First-principles data

At the PBEsol+DMFT level, a Co2Fe3Rh(110) slab (P4/mmm) (4.0 Å slab) shows a largest lasting moment of a d shell in the paramagnet of 2.732 μB and a largest instantaneous moment of a d shell of 2.902 μB.

According to r2SCAN, Mn2FeAl (F-43m) has a lattice constant a of 5.980 Å.

According to optPBE-vdW, Si substituting for Te in MgTe (F-43m) (1 in 16) (remark: doubtful: it includes the strain energy of another functional's geometry) has a substitution energy of 4.3 eV.

At the LDA level, Fe2S3 (R-3c) (remark: doubtful: it includes the strain energy of another functional's geometry) shows a formation energy of -0.7 eV per atom.

At the LDA level, an O4SnZr(100) slab (I-4m2) (4.0 Å slab) shows a calculated smallest direct gap of 2.953 eV.

At the HSE06 level, an AuCu(100) slab (I41/amd) (11.3 Å slab) shows a calculated band gap of 0.0 eV.

At the r2SCAN level, a neutral Se antisite on the Cr site in AsCrSe (Pca21) (24-atom supercell) (remark: doubtful: the moment doesn't fit the electron count, so bands are partly filled on this k-mesh) shows a calculated widest gap near the Fermi level of 0.545 eV and a calculated gap between filled and empty levels of 0.000 eV.

At the r²SCAN+D3(BJ) level, a Cd dopant on a Bi site (next to 3 Se and 3 Te) in BiSbSeTe2 (Cm) (sublattice concentration 1/6) shows a lattice constant a of 7.318 Å, a lattice constant b of 4.212 Å, a lattice constant c of 20.42 Å, a mean distance from the doped site to its 6 nearest neighbours of 3.043 Å and a change in volume per atom of -1.509 %.

At the PBEsol level, a Li2O3Zr(010) slab (Cmmm) (14.2 Å slab) shows an electron affinity of 2.4 eV.

At the HSE12 level, a 2D sheet of PSi (R3m) (1L) shows a mean electron effective mass of 0.24 electron masses.

According to PBEsol, Ga substituting for Al (next to 8 Ag and 4 Al) in Ag5Al3 (P-4m2) (1 in 12) has a substitution energy of 0.2 eV.

At the HSE06 level, Fe4NiPt3 (C2/m) (remark: doubtful: it includes the strain energy of another functional's geometry) shows a formation energy of -0.4 eV per atom.